Fe(111) (Im-3m) on a BaO2H2(001) (P21/c) substrate | r²SCAN+rVV10 with HSE06 band edges (remark: this method failed a lab check: a barrier's change between two metals on one substrate) | Schottky barrier to the conduction band: 1.81 eV | Schottky barrier to the valence band: 4.67 eV
interface of Si0.15625Ge0.75Sn0.09375 with Ge grown on Ge(001) | HSE06 + SOC | conduction-band offset (Ge minus Si0.15625Ge0.75Sn0.09375): -0.0235 eV | valence-band offset (Si0.15625Ge0.75Sn0.09375 minus Ge): 0.0527 eV | calculated Eg(Si0.15625Ge0.75Sn0.09375): 0.687 eV | calculated Eg(Ge): 0.716 eV